formula  symmetry  system  method  remark  surface energy [J/m2]
LiPt  P-6m2  (11-20) surface, 8.3 Å film  MACE-MPA-0 (machine-learned potential)  -  1.48
Zn<sub>3</sub>STe<sub>2</sub>(11-20)  P3m1  8.3 Å thick  MACE-MPA-0 (machine-learned potential)  -  0.15
CaAg  Cmcm  (100) surface, 4.0 Å film  GGA-PBEsol  -  0.74
chalcopyrite AgGaS<sub>2</sub>(110)  I-42d  6.1 Å thick  rev-vdW-DF2  doubtful: it includes the strain energy of another functional's geometry  0.52
VSnO4  Cmmm  (100) surface, 13.0 Å film  PW91  doubtful: it includes the strain energy of another functional's geometry  0.77
BaSrHf2O6(100) surface  I-42m  film thickness 8.8 Å  MACE-MPA-0 (machine-learned potential)  -  1.20
blue gold (AuIn<sub>2</sub>)  -  (110) surface, 6.9 Å thick  GGA-PBEsol  -  0.71
Pb2SSe  R-3m  (11-20) surface, 8.6 Å film  PET-MAD-S 1.6 (machine-learned potential)  -  0.28
Al<sub>2</sub>Se<sub>3</sub>(010)  Cc  10.0 Å thick  MACE-MPA-0 (machine-learned potential)  -  0.43
eta-AuSn<sub>4</sub>(001)  Ccce  13.0 Å thick  GGA-PBE  doubtful: it includes the strain energy of another functional's geometry  0.43
Ni<sub>2</sub>Cu<sub>3</sub>(100)  C2/m  10.8 Å thick  DFT-LDA  doubtful: it includes the strain energy of another functional's geometry  3.05
CuAl(110)  P4/mmm  8.2 Å thick  PET-OMat-S (machine-learned potential)  -  1.22